First-principles data

[hybrid DFT (HSE06)] a Ge dangling bond (backed by three O) with Al in place of the Ge near the interface of GeO2 on Ge(001), 3.6 Å into the amorphous GeO2 from interface 2 (remark: one site in one model; a nearby site is lower; a lower state of another sort isn't counted; includes a wider rearrangement of the stack; a hybrid's energy for a metal is a doubtful reference; not checked against measurements): passivation reaction energy (negative if exothermic) exchanging atoms with fcc Al and Ge (Fermi level at mid-gap of Ge) = -4.27 eV